First-principles data

[MS1] Cs2RuCl2Br4 (I4/mmm): maximum site-projected spin moment = 1.566 μ_B
[r²SCAN+D3(BJ)-ATM+SOC] Sn₂Pt₅ (P4/mmm), Bi-for-Sn substitution (Bi_Sn) (12-fold site), 12.5% Bi: N(E) within ~0.4 eV of E_F = 0.297 states/eV per atom
[r²SCAN+SOC] HgCd₂SSe₂ (P3m1): theoretical smallest direct gap = 0.292 eV
[HSE06 hybrid DFT] In₂Te (C2/m), (100) slab, 12.9 Å film (remark: doubtful): work function = 4.47 eV
[PET-OMat-S (machine-learned potential)] ordered Cd₀.₂Hg₀.₂Zn₀.₆Te (R3m): bulk modulus B_0 = 38 GPa
[DFT-LDA] beta-Nb2C (P-31m), Rh substituting for Nb, 1 in 18 (remark: doubtful: it includes the strain energy of another functional's geometry): substitutional energy = 0.99 eV
[PBEsol+DMFT] RhCu₂Se₄ (P2/m): largest lasting magnetic moment of any d shell in the paramagnetic regime = 0.047 μ_B, largest equal-time local magnetic moment of any d shell = 1.189 μ_B, QP mass enhancement = 1.015
[AM05] ordered FeCoPd₂As₀.₅P₁.₅ (Fmm2) (remark: doubtful: it includes the strain energy of another functional's geometry): FeCoPd₂P₂–FeCoPd₂As₂ mixing energy (P4̄m2 endmembers as reference) = 0.491 meV per atom
[vdW-DF-cx] Zn₂Ag₄Ca (I4/mmm), (100) slab, 10.4 Å film (remark: doubtful: it includes the strain energy of another functional's geometry): surface energy = 1.44 J m-2
[r2SCAN meta-GGA] TiW3N4 (Imm2), (100) surface, 5.7 Å film: surface energy = 2.58 J m-2
[r2SCAN meta-GGA] Al₂GaPt₄Y (R3̄m), Si-for-Ga substitution (Si_Ga), 1 in 4 (remark: doubtful): substitutional energy = 0.12 eV
[DFT (PBEsol)] Ti3Se4 (P63/m), Ge substituting for Ti, 1 in 12: substitutional energy = 3.38 eV